formula & symmetry & functional & result \\
\hline
TiNi15Si4 & P4/mmm & r²SCAN & average Bader charge of Ti 1.45 e; average Bader charge of Ni -0.21 e; average Bader charge of Si 0.44 e \\
C12H11N3O3 & P-1 & r2SCAN+rVV10 & average Bader charge of C 0.29 e; average Bader charge of H 0.09 e; average Bader charge of O -0.74 e; average Bader charge of N -0.76 e \\
Sr$_3$Pt$_2$Cu$_4$ & C2/m, no. 12 & r²SCAN & average Bader charge of Sr 1.39 e; average Bader charge of Pt -1.33 e; average Bader charge of Cu -0.38 e \\
NaGaO2 & Pbca & r²SCAN & average Bader charge of Na 0.88 e; average Bader charge of Ga 1.90 e; average Bader charge of O -1.39 e \\